[HSE06@PBE] Y2Ga2AlInN6 [P1], -1.5% uniaxial strain along [001]: calculated energy band gap = 3.57 eV
[PBEsol] LaNbS4 [I-4m2], 3 GPa: cell volume per atom = 25.8 Å³/atom
[PBEsol] MoSiC2 [P3m1], P3m1 ordered phase, 38% dissimilar pairs: calculated energy band gap = 0.00 eV
[PBE] rock-salt NiO (remark: not the ground state): DOS within ~0.2 eV of E_F = 0.558 states/eV per atom, average electron speed at the Fermi level = 2.909 10⁵ m/s, spin polarization P close to the Fermi level = 8.86 %, highest spin moment of any atom = 1.446 μB; vs measured: ordered moment = 1.93 μB (for Ni)
[PBE] Co2FeSi [Fm-3m]: B_0 = 204 GPa
[PBEsol] R8 Si [R-3]: B_0 = 86 GPa; vs measured: bulk modulus = 108 GPa (Si-XII (r8), pressure derivative fixed at 5, compression)
[PBE] CoPd2Ni3 [Amm2]: DOS within ~0.2 eV of E_F = 1.395 states/eV per atom, spin polarization P close to the Fermi level = -76.54 %, highest spin moment of any atom = 1.931 μB
[PBEsol] RbBr [P63/mmc]: lowest ω_opt(Γ) (< 0 if imaginary) = 31.77 cm⁻¹, mean clamped-ion dielectric constant = 2.201, n_∞ (orientational average) = 1.484, n_e − n_o = 0.050; vs measured: RbBr (Fm-3m): electronic permittivity = 2.34 (square of refractive index); RbBr (fcc, Fm-3m): refractive index = 1.5528 (at 589 nm)
[MACE-MPA-0 (machine-learned potential)] YGa3N4 [P-6m2]: cell volume per atom = 13.0 Å³/atom
[PBE+D3(BJ)] TiF2Br2 [Cmmm], (010) plane strained biaxially by +1.6%, remaining dimensions unchanged: calculated minimum direct band gap = 0.744 eV
[WC] ScInZr2N4 [Cmmm] (remark: doubtful: it includes the strain energy of another functional's geometry): formation enthalpy = -1.38 eV per atom
[r2SCAN] SnPbZrNbO6 [Imm2], +1.5% axial strain in the [100] direction: calculated energy band gap = 0.00 eV
[r²SCAN+rVV10] 2H-CuInO2 [P63/mmc], -3.6% biaxial strain in the (0001) plane: lowest ω_opt(Γ) (< 0 if imaginary) = 37.34 cm⁻¹
[PET-OMat-S (machine-learned potential)] InGaAl2Sb4 [Pm]: lowest ω_opt(Γ) (< 0 if imaginary) = 32.56 cm⁻¹
[PBE+D3(BJ)] Bi2Te2S, freestanding sheet: calculated minimum direct band gap = 1.397 eV
[PBEsol] NaScF4 [R-3m]: formation enthalpy = -3.55 eV per atom
[MACE-MPA-0 (machine-learned potential)] AgAlHf2O6 [P4/mmm]: lowest ω_opt(Γ) (< 0 if imaginary) = -334.7 cm⁻¹
[HSE06@PBE] orthorhombic tridymite (SiO2) [C2221], +1% biaxial strain in the (001) plane: calculated energy band gap = 7.24 eV; vs measured: unstrained SiO2 (α-quartz, P3121): band gap = 8.9 eV
[PET-OMat-S (machine-learned potential)] HfTiGe2Si2 [F222]: cell volume per atom = 16.2 Å³/atom
[r2SCAN] CrMn3Zn4 [P4/mmm] (remark: not the ground state; doubtful): DOS within ~0.2 eV of E_F = 0.584 states/eV per atom, spin polarization P close to the Fermi level = -35.59 %
[PET-MAD-S 1.6 (machine-learned potential)] HfZr5N6 [Cm], -1.6% equibiaxial strain in (001): cell volume per atom = 11.7 Å³/atom
[r2SCAN] Ti3Hf2C2N3 [R3m]: DOS within ~0.2 eV of E_F = 0.259 states/eV per atom
[PBE] GaN, -1% axial strain in the [1-100] direction: calculated energy band gap = 1.69 eV; vs measured: unstrained GaN (2H, P63mc): band gap = 3.4 eV
[PBE+D3(BJ)] Bi2OSeTe [R3m]: cell volume per atom = 24.8 Å³/atom
[vdW-DF-cx] SrVAs2 [P21/c]: highest spin moment of any atom = 1.260 μB
[PBEsol] BHfN2Cl [I-4m2]: density ρ = 6.344 g/cm³, avg. NN distance r_NN = 1.782 Å, a-axis lattice constant = 3.887 Å, cell length c = 8.757 Å, average distance from the Hf site to its 4 nearest neighbors = 2.118 Å
[optB88-vdW] In2GaAl2Sb5 [Cm], -1.5% equibiaxial strain in (001) (remark: doubtful: the gap is so narrow that the bands may be inverted): electron effective mass m* = 0.02 m0
[PBE+D4] InGa2AlO6 [Cm] (remark: doubtful: it includes the strain energy of another functional's geometry): formation enthalpy = -1.98 eV per atom
[r²SCANh] Sc2AlN3 [Immm], +3% equibiaxial strain in (001): calculated energy band gap = 1.57 eV
[PET-OMAD-S (machine-learned potential)] Ta3W2C5 [I4/mmm], +0.8% equibiaxial strain in (001): cell volume per atom = 10.8 Å³/atom
[PBEsol] Fe2RhCo [Cmmm], (100) plane strained biaxially by +1.5%, remaining dimensions unchanged: avg. NN distance r_NN = 2.494 Å, shortest Rh–neighbor distance in the first coordination shell = 2.550 Å, longest Rh–neighbour distance in the first coordination sphere = 2.920 Å
[SevenNet-l3i5 (machine-learned potential)] Pb3ZrSn2O9 [P4/mmm]: formation enthalpy = -1.70 eV per atom